{"formula": "amorphous InGaZnO4 with a low mass density of 5.24 g cm⁻³", "case": "O atom (bonded to 2 In and 2 Ga; 3.29 Å from the defect) at an O vacancy holding one H (charge +1; as H on metal; the missing O was bonded to 2 Ga and 1 Zn; nearest metals Ga at 1.8 Å, Ga at 2.1 Å, Zn at 2.7 Å, In at 3.6 Å and In at 3.9 Å)", "xc": "DFT (r2SCAN)", "remark": "not checked against measurements; a learned potential made the glass; without the cell's charged background, about 0.2 eV higher per unit of positive charge; with the core hole its sign may differ", "initial-state contribution to the O 1s binding energy shift from the average over O atoms in the defect-free film [eV]": 0.50, "initial-state contribution to the O 1s binding energy shift, referenced to the same atom with no defect present [eV]": -0.12}